CoCrTe4 in P21/c by DFT-PBEsol (remark: doubtful) => heat of formation -0.2 eV atom⁻¹